Computed values

LDA+U run on calcium copper platinum oxide (CaCuPtO4) (Imma, orthorhombic), neutral Cu monovacancy (VCu), 28-atom simulation cell finished: calculated electronic gap between occupied and empty levels = 0.000 eV
AK13 run on GeSi2 (Pmna, orthorhombic), neutral Si monovacancy (VSi) (next to 1 Ge and 3 Si), 24-atom simulation cell (remark: doubtful) finished: calculated electronic gap between occupied and empty levels = 0.000 eV
SCAN+rVV10 run on SbP5 (Cm), Ge substituting for P (site 2 of 5), 1 in 30 finished: calculated electronic gap between occupied and empty levels = 0.000 eV
DFT (PBEsol) run on Ag2HgSnS2Se2 (C2, monoclinic), Br-for-S substitution (BrS), 1-in-8 replacement finished: calculated electronic gap between occupied and empty levels = 0.000 eV